* S/Al(100) with 18.9 S atoms nm⁻² adsorbed on the originally clean surface, removal of one surface atom as Al(g), 1.27 nm² cell: rev-vdW-DF2//r2SCAN+rVV10 (remark: not checked against measurements; a rebuilt layer, which a real surface needn't reach; an upper bound) ΔE$_{removal}$ at the most favorable site found, with any ligands drawn from the surface 5.09 eV
* Si(110) bearing one H per top Si atom, following adsorption of 1.6 HF per nm², removal of one surface atom as SiF2(g), 1.25 nm² cell: rev-vdW-DF2//r2SCAN+rVV10 (remark: not checked against measurements; a rebuilt layer, which a real surface needn't reach; an upper bound) ΔE$_{removal}$ at the most favorable site found, with any ligands drawn from the surface 1.47 eV
* β-Si3N4(0001) with 6.0 OH and 6.0 NH per nm², after replacing 6.0 OH per nm² by Br, removal of one surface atom as SiBr4(g), 1.50 nm² cell: RPBE//r2SCAN+rVV10 (remark: not checked against measurements; an upper bound; the starting surface has a lower form) ΔE$_{removal}$ at the most favorable site found, with any ligands drawn from the surface 5.08 eV
* tetragonal SrTiO$_3$(001) (TiO$_2$ termination), clean at the outset, after O→Br exchange of 5.0 O per nm² with 2 Br per O removed, removal of one surface atom as SrBr2(g), 1.21 nm² cell: HSE06//r2SCAN+rVV10 (remark: not checked against measurements; a rebuilt layer, which a real surface needn't reach; an upper bound) ΔE$_{removal}$ at the most favorable site found, with any ligands drawn from the surface 1.54 eV